DFT results

tantalum titanium carbide Ta2TiC3 [P-3m1], uniaxially strained by -3.6% along [0001], zero transverse strain by rev-vdW-DF2 => density of states within about 0.2 eV of the Fermi level 0.307 states/eV per atom